{"compound": "MnGeCl4", "space_group": "C2/m", "system": "neutral Mn vacancy, 36-atom cell", "method": "r2SCAN+rVV10", "average displacement of first-nearest-neighbor atoms away from the defect site [Å]": 0.151, "maximum host-atom displacement [Å]": 0.812}
{"compound": "monoclinic Ba4Bi2O", "space_group": "P21/m", "system": "neutral vacancy on the barium sublattice (V_Ba) (site 3 of 3), periodic cell with 28 atoms", "method": "r²SCAN", "average displacement of first-nearest-neighbor atoms away from the defect site [Å]": 0.335, "maximum host-atom displacement [Å]": 0.353}